DFT results

As measured, unstrained Ga (Cmce) has a resistivity of 13.6 μΩ cm (298 K). We ran DFT (PBEsol) on Ga (Cmce) (+3.6% shear strain between [010] and [001]) and found that its electrical resistivity at 300 K is 12.9 micro-ohm cm.